Compound, Symmetry, Case, Method, DOS within ~0.2 eV of E_F [states/eV per atom], Average in-plane stress (σ_xx + σ_yy)/2 (tensile > 0) [GPa]
Ag1 Cu1 In2 Ni2, P3m1, "(112̄0) biaxial strain, ε = -2%", r2SCAN+rVV10, 0.443, -4.526